harmonic transition-state theory on r2SCAN+rVV10//rev-vdW-DF2 gives the surface step Mo(CO)₆* → Mo(CO)₅* + CO* on Si-terminated tetragonal MoSi₂(112) with a preadsorbed Mo coverage of 19.4 nm⁻² (surface cell area 1.65 nm²) (remark: the same calculation in rev-vdW-DF2 missed its lab check on clean surfaces' barriers; an adsorbed state may be short-lived; only an estimate, as no saddle converged; may be too fast, as any rise to the separated fragments isn't counted) a log10 of the forward rate constant in s⁻¹ (200 °C) of 13.0, a log10 of the forward rate constant in s⁻¹ (300 °C) of 13.1 and a log10 of the forward rate constant in s⁻¹ (400 °C) of 13.1. harmonic transition-state theory on optB88-vdW//rev-vdW-DF2 predicts that cyclo[C(O)CCH₂CHCHCHCHCH]* + * → cyclo[C(O)CCH₂CHCHCCHCH]* + H* over Rh(100) (remark: the same calculation in rev-vdW-DF2 missed its lab check on barriers) has a log10 of the forward rate constant in s⁻¹ (200 °C) of 8.4, a log10 of the forward rate constant in s⁻¹ (300 °C) of 9.2, a log10 of the forward rate constant in s⁻¹ (400 °C) of 9.8 and a log10 of the backward rate constant in s⁻¹ (300 °C, per site at unit coverages) of 6.6. harmonic transition-state theory on r2SCAN+rVV10//rev-vdW-DF2 predicts that the reaction Ti(N(CH3)2)3(Cp)* → Ti(N(CH3)2)2(Cp)* + N(CH3)2* on Si-terminated C54-TiSi2(111) precovered with 8.8 Si per nm² (1.82 nm² cell) (remark: the same calculation in rev-vdW-DF2 missed its lab check on clean surfaces' barriers; the surface itself rearranges; the search may have missed a lower arrangement of the layer; may be too fast, as any rise to the separated fragments isn't counted) has a log10 of the forward rate constant in s⁻¹ (200 °C) of 6.5, a log10 of the forward rate constant in s⁻¹ (300 °C) of 7.6, a log10 of the forward rate constant in s⁻¹ (400 °C) of 8.3 and a log10 of the reaction probability per collision from the gas (300 °C) of -0.1. harmonic transition-state theory on r2SCAN+rVV10//rev-vdW-DF2 gives the HCOOH* → HCOO* + H* step on the (0001) facet of Ru precovered with 1.3 DMBD per nm² (1.59 nm² cell, dmbd: 2,3-dimethylbutadiene) (remark: the same calculation in rev-vdW-DF2 missed its lab check on clean surfaces' barriers) a log10 of the forward rate constant in s⁻¹ (200 °C) of 12.5, a log10 of the forward rate constant in s⁻¹ (300 °C) of 12.6, a log10 of the forward rate constant in s⁻¹ (400 °C) of 12.7 and a log10 of the backward rate constant in s⁻¹ (300 °C, per site at unit coverages) of 1.1. harmonic transition-state theory on r2SCAN+rVV10//rev-vdW-DF2 gives *OC(O)CC(O)O → *OC(O)CCO + *O over Ir(100) (remark: the same calculation in rev-vdW-DF2 missed its lab check on barriers; the saddle has no imaginary mode on a rigid slab) a log10 of the forward rate constant in s⁻¹ (200 °C) of 5.7, a log10 of the forward rate constant in s⁻¹ (300 °C) of 7.2, a log10 of the forward rate constant in s⁻¹ (400 °C) of 8.2 and a log10 of the backward rate constant in s⁻¹ (300 °C, per site at unit coverages) of 9.6. harmonic transition-state theory on r2SCAN+rVV10//rev-vdW-DF2 gives the reaction Ru(chd)(CO)3* → Ru(CO)3* + chd* on Al-terminated RuAl(100) precovered with 16.1 H per nm² (1.61 nm² cell, chd: 1,3-cyclohexadiene) (remark: the same calculation in rev-vdW-DF2 missed its lab check on clean surfaces' barriers; a lower path may have been missed; only an estimate, as no saddle converged; may be too fast, as any rise to the separated fragments isn't counted) a log10 of the forward rate constant in s⁻¹ (200 °C) of 0.4, a log10 of the forward rate constant in s⁻¹ (300 °C) of 2.9, a log10 of the forward rate constant in s⁻¹ (400 °C) of 4.6 and a log10 of the reaction probability per collision from the gas (300 °C, if the layer doesn't block it) of -0.1. harmonic transition-state theory on optB88-vdW//rev-vdW-DF2 gives the surface reaction Hf(NH₃)I_ads → Hf(NH₃)_ads + I_ads on HfN(100), Hf/N termination (remark: the same calculation in rev-vdW-DF2 missed its lab check on barriers) a log10 of the forward rate constant in s⁻¹ (200 °C) of 7.6, a log10 of the forward rate constant in s⁻¹ (300 °C) of 8.6 and a log10 of the forward rate constant in s⁻¹ (400 °C) of 9.4. harmonic transition-state theory on r2SCAN+rVV10//rev-vdW-DF2 predicts that MoI₄(ads) → MoI₃(ads) + I(ads) on Mo(110) at a B precoverage of 23.2 nm⁻² (surface cell area 1.12 nm²) (remark: the same calculation in rev-vdW-DF2 missed its lab check on clean surfaces' barriers; the saddle is mainly another motion than the bond's breaking; may be too fast, as any rise to the separated fragments isn't counted) has a log10 of the forward rate constant in s⁻¹ (200 °C) of 11.3, a log10 of the forward rate constant in s⁻¹ (300 °C) of 11.4, a log10 of the forward rate constant in s⁻¹ (400 °C) of 11.5 and a log10 of the reaction probability per collision from the gas (300 °C) of 0.0. harmonic transition-state theory on rev-vdW-DF2 predicts that the step in which adsorbed Cu(dmap)2 gives adsorbed Cu(CH₃N(CH₃)CH₂CH(CH₂)O)(dmap) and adsorbed H on Al-terminated θ-CuAl₂(001) precovered by 5.5 C₂H₅ per square nanometre (1.83 nm² cell, dmap: 1-dimethylamino-2-propoxide) (remark: this method missed its lab check on clean surfaces' barriers; the surface itself rearranges; the layer rearranges into a higher form than its reference, and a lower one may exist; an adsorbed state may be short-lived; it may split as it lands; may be too fast, as any rise to the separated fragments isn't counted) has a log10 of the forward rate constant in s⁻¹ (200 °C) of -0.7, a log10 of the forward rate constant in s⁻¹ (300 °C) of 1.8 and a log10 of the forward rate constant in s⁻¹ (400 °C) of 3.6. harmonic transition-state theory on r2SCAN+rVV10//rev-vdW-DF2 gives the surface reaction SiH₂I_ads → SiH₂_ads + I_ads on Ti₅Si₃(0001), Si/Ti termination (remark: the same calculation in rev-vdW-DF2 missed its lab check on barriers; run without spin, with rev-vdW-DF2's change with spin added; the program warned about an electronic state; a lower path, on which other bonds change too, may exist; a much lower path may exist; no saddle was found on the path) a log10 of the forward rate constant in s⁻¹ (200 °C) of 2.0, a log10 of the forward rate constant in s⁻¹ (300 °C) of 4.1, a log10 of the forward rate constant in s⁻¹ (400 °C) of 5.5 and a log10 of the backward rate constant in s⁻¹ (300 °C, per site at unit coverages) of -5.2. harmonic transition-state theory on rev-vdW-DF2 predicts that the reaction Ti(N(CH3)2)Cl* → TiCl* + N(CH3)2* on N/Ti-terminated TiN(100) (remark: this method missed its lab check on barriers; an earlier saddle may be higher) has a log10 of the forward rate constant in s⁻¹ (200 °C) of -5.7, a log10 of the forward rate constant in s⁻¹ (300 °C) of -2.4, a log10 of the forward rate constant in s⁻¹ (400 °C) of -0.1 and a log10 of the backward rate constant in s⁻¹ (300 °C, per site at unit coverages) of 11.6. harmonic transition-state theory on RPBE//rev-vdW-DF2 gives the surface reaction CH₃CCC_ads → CH₂CCC_ads + H_ads on CoSi₂(110), Co/Si termination a log10 of the forward rate constant in s⁻¹ (200 °C) of 5.4, a log10 of the forward rate constant in s⁻¹ (300 °C) of 6.7, a log10 of the forward rate constant in s⁻¹ (400 °C) of 7.6 and a log10 of the backward rate constant in s⁻¹ (300 °C, per site at unit coverages) of 10.6.